Simulation summary

Q: What does r²SCAN+D3 give for As22Ge26Se18.2Te33.8 glass (remark: a learned potential made the glass)?
A: The energy of formation per atom is 0.016 eV atom⁻¹.

Q: What does r²SCAN+D3 give for Ge36Sb6Te58 glass (remark: a learned potential made the glass)?
A: The energy of formation per atom is 0.038 eV atom⁻¹.

Q: What does r²SCAN+D3 give for As26Se74 glass (remark: a learned potential made the glass)?
A: The energy of formation per atom is 0.023 eV atom⁻¹.

Q: What does r2SCAN give for Si0.86Al0.14OxNy glass (N/(N+O) = 0.28) (remark: a learned potential made the glass)?
A: The energy of formation per atom is -2.310 eV atom⁻¹.

Q: What does r2SCAN give for amorphous Al55Y40Si5 oxide (remark: a learned potential made the glass)?
A: The energy of formation per atom is -3.388 eV atom⁻¹.

Q: What does r2SCAN give for Si0.53Al0.41Ti0.06OxNy glass (N/(N+O) = 0.26) (remark: a learned potential made the glass)?
A: The energy of formation per atom is -2.444 eV atom⁻¹.

Q: What does r²SCAN+D3 give for As22Si7Te71 glass (remark: a learned potential made the glass)?
A: The energy of formation per atom is 0.092 eV atom⁻¹.

Task: estimate the r2SCAN result for amorphous Si63Sc29Al8 oxynitride with 17% N (remark: a learned potential made the glass).
Answer: energy of formation per atom -2.777 eV atom⁻¹

Q: What does r²SCAN+D3 give for amorphous Sb20Te80 (remark: a learned potential made the glass)?
A: The energy of formation per atom is 0.049 eV atom⁻¹.

Q: What does r2SCAN give for Si0.86Ta0.14O2.07 glass (remark: a learned potential made the glass)?
A: The energy of formation per atom is -2.920 eV atom⁻¹.

Task: estimate the r²SCAN+D3 result for Ge14S45.9Sb10Se10.1Si20 glass (remark: a learned potential made the glass).
Answer: energy of formation per atom -0.395 eV atom⁻¹

Q: What does r2SCAN give for Si0.83Al0.12Ta0.05O1.965 glass (remark: a learned potential made the glass)?
A: The energy of formation per atom is -2.916 eV atom⁻¹.

Q: What does r²SCAN+D3 give for As13Ge10Se53.1Te23.9 glass (remark: a learned potential made the glass)?
A: The energy of formation per atom is -0.031 eV atom⁻¹.

Task: estimate the r2SCAN result for Al0.56Y0.34Si0.1O1.55 glass (remark: a learned potential made the glass).
Answer: energy of formation per atom -3.346 eV atom⁻¹

Task: estimate the r²SCAN+D3 result for As25Se65.2Te9.8 glass (remark: a learned potential made the glass).
Answer: energy of formation per atom 0.023 eV atom⁻¹

Q: What does r²SCAN+D3 give for As47Ga8Se32Si5Te8 glass (remark: a learned potential made the glass)?
A: The energy of formation per atom is -0.094 eV atom⁻¹.

Task: estimate the r2SCAN result for Al0.65Sc0.22La0.13O1.5 glass (remark: a learned potential made the glass).
Answer: energy of formation per atom -3.340 eV atom⁻¹

Q: What does r²SCAN+D3 give for amorphous Sb11Ga10S79 (remark: a learned potential made the glass)?
A: The energy of formation per atom is -0.150 eV atom⁻¹.

Task: estimate the r2SCAN result for amorphous Si59Al36Ti5 oxide (remark: a learned potential made the glass).
Answer: energy of formation per atom -2.970 eV atom⁻¹

Q: What does r2SCAN give for amorphous Mg49Si45Ti6 oxynitride with 29% N (remark: a learned potential made the glass)?
A: The energy of formation per atom is -2.366 eV atom⁻¹.

Task: estimate the r2SCAN result for amorphous Si77Ta23 oxynitride with 37% N (remark: a learned potential made the glass).
Answer: energy of formation per atom -2.106 eV atom⁻¹